First-principles data

Q: What does r2SCAN+rVV10 give for a supported Zn_5 cluster on θ-TaN(0001) terminated by a complete NH layer at the next N positions (unreacted with the surface) (remark: this method missed its lab check; a larger cell may hold a lower, longer shape; the program warned about an electronic state; the slab's magnetism may be an artefact; an idealized termination)?
A: The energy of the non-flat (heaped or upright) geometry referenced to the flat-lying geometry is -0.98 eV.

Task: estimate the rev-vdW-DF2 result for Mn_4/α-cristobalite SiO2(101), F coverage 4.9 per nm² (unreacted with the surface) (remark: the same calculation in r2SCAN+rVV10 missed its lab check; rests on an intact structure that is metastable against reacting with the surface; the flat form isn't level).
Answer: energy of the non-flat (heaped or upright) geometry referenced to the flat-lying geometry 0.46 eV

Task: estimate the PBEsol result for Re_3 adsorbed on pristine β-Si3N4(0001) (unreacted with the surface) (remark: the same calculation in r2SCAN+rVV10 missed its lab check; the surface is metastable, as it has a lower form).
Answer: energy of the non-flat (heaped or upright) geometry referenced to the flat-lying geometry 1.68 eV

Task: estimate the HSE06+D3(BJ)//r2SCAN+rVV10 result for 6-atom Zn cluster on CH3-covered Si(111) with full coverage of one CH3 on each top-layer Si atom (unreacted with the surface) (remark: the same calculation in r2SCAN+rVV10 missed its lab check; may include a change of the surface itself; a larger cell may hold a lower, longer shape).
Answer: energy of the non-flat (heaped or upright) geometry referenced to the flat-lying geometry -0.17 eV

Task: estimate the rev-vdW-DF2 result for Mn_3 on hydroxylated monoclinic HfO2(-111) (2.3 terminal, 2.3 bridging OH per nm²) (unreacted with the surface) (remark: the same calculation in r2SCAN+rVV10 missed its lab check).
Answer: energy of the non-flat (heaped or upright) geometry referenced to the flat-lying geometry 0.65 eV